Crystal  Symmetry  System  Functional  Remark  Result
SnSi₂C₃  Imm2  -  r²SCAN  -  mean high-frequency relative permittivity 7.480; zero-frequency electronic refractive index (directional average) 2.735
SrCdSnH2  P3m1  -  MACE-MPA-0 (machine-learned potential)  -  modulus of rigidity (Hill average) 21.15 GPa; polycrystalline Young's modulus (Hill) 54.27 GPa; elastic constant C11 83.67 GPa; elastic constant C12 44.34 GPa; elastic constant C13 25.57 GPa; elastic constant C33 44.88 GPa
HgCdSe2  P3m1  on the lattice of HgZnSe2  GGA-PBEsol  without LO-TO splitting  highest-frequency Γ mode without LO–TO splitting 220 cm^-1
RuHf  Pm3̄m  at the lattice parameters of HfCo  r²SCAN  -  density of states N(E) averaged over approximately EF ± 0.2 eV 0.184 states/eV per atom; mean carrier speed at the Fermi energy 8.688 10⁵ m/s; modulus of rigidity (Hill average) 127.9 GPa; polycrystalline Young's modulus (Hill) 331.3 GPa; elastic constant C11 494.6 GPa; elastic constant C12 157.0 GPa
CdAgMg₂  Fm3̄m  +2% [111] uniaxial strain  GGA-PBEsol  -  lattice parameter a 6.735 Å; density ρ 5.849 g/cm3; mean nearest-neighbor separation 2.900 Å; shortest center-to-vertex distance in the Cd coordination polyhedron 2.903 Å; largest Cd–ligand distance in the first coordination shell 2.954 Å; average strain perpendicular to the loading direction -0.342 %
In₈P₃NAs₄  R3m  -  GGA-PBEsol  doubtful  modulus of rigidity (Hill average) 28.36 GPa; polycrystalline Young's modulus (Hill) 74.11 GPa; elastic constant C11 108.1 GPa; elastic constant C12 44.01 GPa; elastic constant C13 37.98 GPa; elastic constant C33 118.3 GPa
VHf₃CN₃  Amm2  FM spin arrangement  optB88-vdW  -  density of states N(E) averaged over approximately EF ± 0.4 eV 0.360 states/eV per atom; spin polarization around the Fermi energy 9.69 %; highest spin moment of any atom 0.989 μ_B
HfMoN2  P-3m1  +2% biaxial strain in the (11-20) plane  PW91  doubtful  mean carrier speed at the Fermi energy 3.198 10⁵ m/s
ordered Sn₀.₂₅Si₀.₂₅Ge₀.₅  I4̄2d  (001) in-plane biaxial strain of -2%  GFN1-xTB (tight binding)  -  ΔE vs. the undeformed cell 6.452 meV per atom; mean in-plane stress (negative in compression) -2.091 GPa
CuAl  P6₃/mmc  at the lattice parameters of SnCu  rVV10  -  density of states N(E) averaged over approximately EF ± 0.2 eV 0.545 states/eV per atom; mean carrier speed at the Fermi energy 8.506 10⁵ m/s
TiTaN₂  P6̄  -  MACE-MPA-0 (machine-learned potential)  -  modulus of rigidity (Hill average) 109.8 GPa; polycrystalline Young's modulus (Hill) 290.5 GPa; elastic constant C11 416.7 GPa; elastic constant C12 225.1 GPa; elastic constant C13 164.0 GPa; elastic constant C33 521.5 GPa
In₄AsN₃  Cm  -  LDA  -  average volume per atom 18 Å³ per atom